* t-Hf0.5Zr0.5O2 (100) slab in vacuum (P42/nmc, 12 cation layers), orientation given in the axes of a 3.6 × 3.6 × 5.2 Å cell, Hf planes alternating with Zr planes, both faces clean: LDA on r2SCAN+rVV10 geometries (remark: not checked against measurements) magnitude of the difference between its faces' vacuum levels 0.01 eV
* a free-standing (100) film of 6 cation layers cut from α-PbO2-type (Pbcn) TiO2, indexed on a 4.5 × 5.5 × 4.9 Å cell, with 1 H2O taken up on each face per 27 Å² cell: r2SCAN+rVV10 (remark: not checked against measurements; sensitive to the arrangement of H) magnitude of the difference between its faces' vacuum levels 0.00 eV, change in ionisation energy from the bare film (from the bulk band edge, mean of both faces) -0.75 eV